Calculated properties

With GGA-PBEsol, we obtain for C15 Be2Ta an average volume per atom of 11.3 A^3/atom. Calculations on a (1 1 1)-oriented surface of MgSr2TeO6 in C2/m, No. 12 with r2SCAN meta-GGA yield a surface energy γ of 1.47 J/m^2. Calculations on TaAl2LiN4 in Pmn2_1, No. 31 with HSE06 hybrid DFT yield a computed lowest direct bandgap of 4.86 eV and a computed E_g (with SOC) of 4.60 eV. With r2SCAN meta-GGA, we obtain for Sr3La2Al2O11 in I4/mmm, No. 139 an E_form of -3.01 eV per atom.